First-principles data

B20 MnSi(001) (P2_13) (thickness t = 6.7 Å) was studied in PBEsol, where its vacuum work function equals 4.37 eV.
Within LDA, a nanosheet of CdCl2-type CoCl2 (5L) is found to have a vacuum work function of 6.40 eV.